Calculated properties

| Crystal | Symmetry | Case | Method | Remark | Energy relative to the Pmm2 order with 46% unlike pairs [meV/atom] |
|---|---|---|---|---|---|
| HfMo2N4Zr | Pmm2 | Pmm2 order with 62% unlike pairs | GGA-PBE | doubtful: it includes the strain energy of another functional's geometry | -154.5 |
| Al2N4ScY | Pmm2 | Pmm2 order with 62% unlike pairs | GGA-PBEsol | - | 111.1 |